Computed values

| Formula | Case | Theory | Remark | Mean bond length of peroxide O bound to 3 cations (at the face with the lower vacuum level) [Å] | Mean Bader charge of peroxide O bound to 3 cations (at the face with the lower vacuum level) [e] |
|---|---|---|---|---|---|
| unsupported (110) nanosheet comprising 8 cationic layers of m-Hf0.5Zr0.5O2 (P21/c) | alternating Hf and Zr planes, 3 O adsorbed as peroxide on each surface per 38 Å² cell | r²SCAN+rVV10 | not checked against measurements | 2.26 | -0.76 |